{"compound": "triclinic ordered Pd₅Se₀.₅S₀.₅", "space_group": "P1̄", "method": "HSE", "remark": "doubtful: the cell and its end members may not have kept one structure", "mixing energy relative to Pd₅Se and Pd₅S in the C2/m structure [meV/atom]": 1.293}